DFT results

Task: estimate the PET-OMat-S (machine-learned potential) result for TaGe (space group P63/mmc).
Answer: volume 22.2 Å³ per atom

Task: estimate the PBEsol result for ordered In0.5GaAl0.5O3 (space group Cm) (+0.5% biaxial strain in the (001) plane).
Answer: energy relative to the unstrained cell 0.458 meV/atom and mean in-plane stress, positive in tension 1.535 GPa

Q: What does r2SCAN give for ThCr2Si2-type LaPd2As2 (+1.5% biaxial strain in the (001) plane)?
A: The volume is 19.8 Å³ per atom.

Task: estimate the SevenNet-l3i5 (machine-learned potential) result for CuPt-ordered InGaSb2 (space group R3m).
Answer: formation energy -0.11 eV per atom

Q: What does rigid-ion Morse (force field) give for MgZn5O6 (space group Cm) (-3.6% biaxial strain in the (001) plane, other dimensions held)?
A: The energy relative to the unstrained cell is 35.63 meV/atom and the mean in-plane stress, positive in tension is -14.78 GPa.

Q: What does PBEsol give for ordered ZnSn0.5Si0.5O3 (space group R3) (+3% biaxial strain in the (11-20) plane, other dimensions held)?
A: The mean electron effective mass is 0.21 electron masses.

Task: estimate the r2SCAN result for PtCu4 (space group R-3m) (+1.5% biaxial strain in the (0001) plane).
Answer: density of states within about 0.2 eV of the Fermi level 0.331 states/eV per atom and mean in-plane stress, positive in tension 4.810 GPa

Task: estimate the PBEsol result for ordered Ga0.875Al0.125P0.375As0.625 (space group Cm).
Answer: volume 21.7 Å³ per atom

Q: What does revPBE give for ordered AlP0.5As0.5 (space group P-4m2) (on the lattice of Ga2PAs) (remark: without LO-TO splitting)?
A: The highest zone-center phonon frequency is 387 cm⁻¹.

Q: What does PBEsol give for NbWO5 (space group I4mm)?
A: The volume is 18.3 Å³ per atom.

Q: What does PBE+D3(BJ) give for SbNbCl8 (space group C2/m) (at 0.5 GPa)?
A: The longest distance from Nb to its first shell of neighbours is 2.538 Å and the change in volume is -3.169 %.

Task: estimate the PBEsol result for ordered K0.5Rb0.5AuO2 (space group Amm2) (remark: doubtful).
Answer: lattice constant a 6.070 Å, lattice constant b 4.510 Å and mean distance to the nearest neighbour 2.199 Å

Task: estimate the LDA result for Pd3Cd3Sb2 (space group Pm) (+2% biaxial strain in the (010) plane).
Answer: volume 19.0 Å³ per atom

Q: What does PBE+U give for MnVO4 (space group Pmn21)?
A: The net magnetic moment is 0.67 μB per atom.

Task: estimate the EAM (force field) result for Fe3Co10Pt (space group P3m1) (-1% biaxial strain in the (0001) plane).
Answer: energy relative to the unstrained cell 2.289 meV/atom and mean in-plane stress, positive in tension -3.289 GPa

Task: estimate the PBE result for PbAl2ZrO6 (space group P4/mmm).
Answer: formation energy -2.52 eV per atom

Q: What does PBEsol give for SnCdGe2N4 (space group Cm) (remark: doubtful: the gap is so narrow that the bands may be inverted)?
A: The hole mass (harmonic mean over directions) is 0.780 m_e.

Task: estimate the PBEsol result for ordered Mg0.5Zn0.5 (space group Pm-3m) (at 7.5 GPa).
Answer: density of states within about 0.2 eV of the Fermi level 0.293 states/eV per atom and mean Fermi velocity 12.67 10⁵ m/s

Q: What does PBEsol give for In3Al4P3As4 (space group R3m)?
A: The calculated smallest direct gap is 0.800 eV.

Q: What does PBE give for Tl2CdSnTe4 (space group I-42m) (-1.5% uniaxial strain along [110])?
A: The mean transverse strain is 0.363 %.

Task: estimate the MACE-MPA-0 (machine-learned potential) result for MoGeNi (space group I4mm).
Answer: elastic constant C44 45.66 GPa, Poisson's ratio (Hill average) 0.417, longitudinal speed of sound in a polycrystal 4.779 km/s, transverse speed of sound in a polycrystal 1.802 km/s and elastic Debye temperature 257.4 K

Q: What does PBEsol give for Ga2B3P5 (space group Imm2) (-1.2% uniaxial strain along [001])?
A: The energy relative to the unstrained cell is 1.324 meV/atom and the uniaxial stress, positive in tension is -2.406 GPa.

Task: estimate the optB88-vdW result for ordered Hf0.5Zr0.25Ti0.25O2 (space group Pmm2) (remark: doubtful: the differences between the cells may be largely numerical noise or rounding).
Answer: mean electron effective mass 1.27 electron masses

Q: What does PBEsol give for HfCrNbN3 (space group Imm2) (at 16 GPa)?
A: The volume is 9.7 Å³ per atom.

Measurements on ZnRh2O4 (Fd-3m) find an optical gap of 2.1 eV (absorption onset, p-type).
Task: estimate the r2SCAN result for spinel ZnRh2O4.
Answer: calculated smallest direct gap 1.326 eV

Q: What does PBE+D3(BJ) give for Ag2CdIn2S5 (space group P3m1)?
A: The formation energy is -0.31 eV per atom.

Q: What does PET-OMat-S (machine-learned potential) give for a 2D form of SnS (+3.2% uniaxial strain along a shortest lattice vector, other dimensions held) (remark: without LO-TO splitting)?
A: The highest zone-center phonon frequency is 298 cm⁻¹.

Task: estimate the PBEsol result for Ca2TiGeN4 (space group I-4) (-3% uniaxial strain along [100], other dimensions held).
Answer: calculated band gap 2.87 eV

Task: estimate the PET-MAD-S 1.6 (machine-learned potential) result for Zr4WSi5 (space group R-3m).
Answer: bulk modulus 131 GPa

Q: What does PBE give for Cu6MnO8 (space group R-3m) (remark: doubtful)?
A: The formation energy is -0.69 eV per atom.

Q: What does PBEsol give for LuMnHg2 (space group P4/mmm)?
A: The density of states within about 0.4 eV of the Fermi level is 0.676 states/eV per atom and the largest spin moment on one atom is 3.765 μB.

Q: What does PBE+D3(BJ) give for K3TeF (space group Pm-3m) (-1.2% biaxial strain in the (001) plane)?
A: The hole mass (harmonic mean over directions) is 0.659 m_e, the energy relative to the unstrained cell is 1.449 meV/atom and the mean in-plane stress, positive in tension is -0.696 GPa.